Computed values

Task: estimate the binary-encounter-Bethe (BEB) theory on Hartree-Fock orbitals with an ωB97M-V threshold result for gaseous CoCl2(py) (name: dichloro(pyridine)cobalt) (remark: not checked against measurements; its ionization threshold is unsure; Hartree-Fock's electronic state may differ from DFT's).
Answer: total electron impact ionisation cross-section at 70 eV 19.9 Å², total electron impact ionisation cross-section at 100 eV 19.6 Å², total electron impact ionisation cross-section at 200 eV 16.0 Å², total electron impact ionisation cross-section at 500 eV 9.67 Å² and total electron impact ionisation cross-section at 1000 eV 5.96 Å²